Calculations on Al substituting for Si (site 2 of 3) in PbSiC2 (space group P3m1) (1 in 9) with PBE (remark: doubtful: it includes the strain energy of another functional's geometry) yield a substitution energy of 0.0 eV.

With SevenNet-0 (machine-learned potential), we obtain for fluorine on the oxygen site (site 2 of 4) in orthorhombic Ba2SrZr2SnO9 (space group Cmmm, orthorhombic) (1 out of 18) a substitution energy of -0.2 eV.

With PBE, we obtain for chlorine on the selenium site (6-fold site) in a sheet of LiSbSe2 (1 out of 16) (remark: doubtful: it includes the strain energy of another functional's geometry) a substitution energy of -0.7 eV.

Calculations on germanium on the arsenic site (next to 1 Al and 3 Ga) in monoclinic Ga2AlAs3 (space group Cm, monoclinic) (doped at 1 in 15, biaxially strained by -1% in the (001) plane) with PET-OMat-S+D3(BJ) (machine-learned potential) yield a substitution energy of 1.1 eV.

With r2SCAN, we obtain for Sb substituting for Pb in Ag5Pb2O6 (space group P-31m) (1 in 4) (remark: doubtful) a substitution energy of -2.1 eV.

With PBE+rVV10L, we obtain for tin on the arsenic site in tetragonal Y2AsBr3 (space group P4/mmm, tetragonal) (1 out of 4) (remark: doubtful: it includes the strain energy of another functional's geometry) a substitution energy of 1.1 eV.

Calculations on Al substituting for Sn in HfSnS4 (space group Imma) (1 in 4) with PBE (remark: doubtful: it includes the strain energy of another functional's geometry) yield a substitution energy of -0.8 eV.

With PBE, we obtain for Ga substituting for Sn in CdZnSnO4 (space group Pmma) (1 in 4) a substitution energy of 1.4 eV.